Simulation summary

Within r²SCAN+rVV10, a Pca2_1 HfO₂ (001) slab in vacuum (6 cation layers) (polar axis c, at -3% biaxial strain, with 1 × (OH⁻ added on the positive face and H⁺ added on the negative face) per 25 Å² cell) (remark: the same calculation in HSE06 missed its lab check; sensitive to the arrangement of H; the k-mesh can miss a band edge) is found to have a bulk-referenced IP on the positive side of the polarization of 6.74 eV and a depth of the bulk valence band maximum below the vacuum level of the negative polar face of 7.32 eV.

Within HSE06 on r²SCAN+rVV10 geometries, a free-standing (110) film of 5 cation layers cut from cubic (Fm-3m) ZrO2 (bare, held to its symmetry) (remark: this method missed its lab check; keeps its phase only while its symmetry is held; the k-mesh can miss a band edge) is found to have an IP (bulk VBM, average of both sides) of 6.25 eV.

Within HSE06 on r²SCAN+rVV10 geometries, a freestanding (100)-oriented monoclinic Hf₀.₅Zr₀.₅O₂ (P21/c) thin film with a thickness of 6 cation layers (Hf and Zr in alternate planes, with 1 × (O added as a peroxide) on each face per 27 Å² cell) (remark: this method missed its lab check; the k-mesh can miss a band edge) is found to have an ionization energy from the bulk VBM at the surface with the higher vacuum level of 9.70 eV and an ionization energy (IE) from the bulk VBM to the lower of the two faces' vacuum levels of 8.71 eV.